First-principles data

rev-vdW-DF2 run on the reaction H2* + Cl* → HCl* + H* on Ru(0001) precovered with 6.9 Cl per nm², 1.02 nm² cell finished: d(H–H) at the saddle point for the bond being cleaved = 1.33 angstrom, length of the forming H-Cl bond in the transition state = 1.37 angstrom, modulus of the imaginary harmonic frequency of the transition structure on a rigid slab = 49 cm^-1, net adsorbate charge at the transition state from Bader analysis = -0.26 e, ZPE correction to the forward barrier = 0.04 eV
rev-vdW-DF2 run on elementary step H₂_ads → 2 H_ads at the Si-terminated CoSi₂(111) surface (remark: the saddle is mainly another motion than the bond's breaking) finished: d(H–H) at the saddle point for the bond being cleaved = 0.77 angstrom, modulus of the imaginary harmonic frequency of the transition structure on a rigid slab = 518 cm^-1, net adsorbate charge at the transition state from Bader analysis = -0.01 e, ZPE correction to the forward barrier = 0.01 eV
rev-vdW-DF2 run on dissociation of adsorbed H₂ into 2 H adatoms on Mo(110) with C₆H₆ preadsorbed at 1.1 nm⁻², supercell area of 1.75 nm² finished: d(H–H) at the saddle point for the bond being cleaved = 1.04 angstrom, modulus of the imaginary harmonic frequency of the transition structure on a rigid slab = 720 cm^-1, net adsorbate charge at the transition state from Bader analysis = -0.33 e, ZPE correction to the forward barrier = -0.09 eV